DFT results

We ran r2SCAN+rVV10 on an N atom (in C4H14HfN3; bonded to 2 H and Hf; accepting an H bond from N) of the adsorbed product of the step N-Hf(NMe2)3* + NH3 → N-Hf(NH2)(NMe2)2* + HNMe2 (earlier: Hf(NMe2)4 binds at N-H and loses NMe2 as HNMe2) on β-Si3N4(0001) with 6.0 NH2 and 6.0 NH per nm² (coverage 0.67 per nm²) (remark: the product may have lower forms) and found that its d(N–H) is 1.01 Å, its d(N–Hf) is 2.11 Å, its H···A distance as acceptor A in N–H···A is 2.08 Å and its vertical offset Δz from the highest non-H atom of the pre-adsorption surface is 2.2 Å.